Simulation summary

Within HSE06-D3(BJ), the band of the Si-O stretch of OH bonded to Hf and Si (one mode per cell) at the reacting site after the step O-HfCl3* + H2Se → O-HfCl2(SeH)* + HCl (earlier: HfCl4 binds at O-H and loses Cl as HCl) on α-cristobalite SiO2(101) slab bearing 4.9 single silanols (≡Si-OH) per square nanometer of surface (1.6 nm² cell) (remark: not checked against measurements; the product may have lower forms) is found to have an infrared intensity (per cell, field normal to the surface) of 55 km/mol.
The band of the Si-Si stretch of SiH bonded to two Cl and Si (mixed with the motion of the slab's own bonds; symmetric Si-Cl stretch of Cl bonded to Si; one mode per cell) at the reacting site after the step SiHCl3(g) → SiHCl2* + Cl* (at two neighbouring top atoms (bare Si and bare Si)) on otherwise H-terminated Si(111) (1.2 nm² cell) was studied in rev-vdW-DF2 (remark: not checked against measurements; the product may have lower forms; less sure, as it couples to atoms that were held), where its infrared intensity (per cell, field normal to the surface) equals 1.8 km/mol.
Within r²SCAN+rVV10, the band of the Ge-H stretch of GeH bonded to three Ge (2 modes per cell) beside the reacting site before the step H2S(g) → SH* + H* (at two bonded surface atoms (bare Ge and bare Ge)) on otherwise H-terminated Ge(110) (1.4 nm² cell) (remark: not checked against measurements) is found to have an infrared intensity (per cell, field normal to the surface) of 36 km/mol.
The band of the Ta-Cl stretch of Cl bonded to Ta (one mode per cell) at the reacting site after the step O-H* + TaCl5 → O-TaCl4* + HCl on hydroxyl-terminated monoclinic HfO2(-111) with 2.3 terminal and 2.3 bridged OH per nm² (1.3 nm² cell) was studied in PBEsol (remark: not checked against measurements; the product may have lower forms; rough, from few k-points), where its infrared intensity (per cell, summed over both in-plane directions) equals 76 km/mol.
The band of the O-H stretch of hydrogen-bonded OH bonded to two Al and Hf (the lower in wavenumber of 2 such; one mode per cell) at the reacting site after the step O-H* + Hf(OMe)4 → O-Hf(OMe)3* + MeOH on hydroxylated α-Al2O3(0001), with 15.3 bridging OH per nm² (1.4 nm² cell) was studied in rev-vdW-DF2 (remark: not checked against measurements; the product may have lower forms), where its infrared intensity (per cell, field normal to the surface) equals 0.9 km/mol.
The band of the antisymmetric Si-C stretch of CH3 bonded to Si (mixed with the rock of CH3 bonded to Si; one mode per cell) at the reacting site after the step SiMe3(NMe2) → SiMe3* + NMe2* on Cu(110) with no preadsorbed species (1.1 nm² cell) was studied in rev-vdW-DF2 (remark: not checked against measurements; the product may have lower forms), where its infrared intensity (per cell, field normal to the surface) equals 0.6 km/mol.
The band of the up-and-down vibration of H bonded to three Mo (mixed with the in-plane vibration of H bonded to three Mo; one mode per cell) at the reacting site after the step SiHMe3 → SiMe3* + H* on bare Mo(110) (1.1 nm² cell) was studied in r²SCAN+rVV10 (remark: not checked against measurements; the product may have lower forms), where its infrared intensity (per cell, field normal to the surface) equals 0.3 km/mol.
Within PBEsol, the band of the scissor of NH2 bonded to Si (4 modes per cell) at the reacting site before the step N-H* + SiMe3(NMe2) → N-SiMe3* + HNMe2 on amorphous Si3N4 with 4.3 NH2 and 4.3 NH per nm² (1.2 nm² cell) (remark: not checked against measurements; one small patch, and a learned potential made the glass; rough, from few k-points) is found to have an infrared intensity (per cell, summed over both in-plane directions) of 93 km/mol.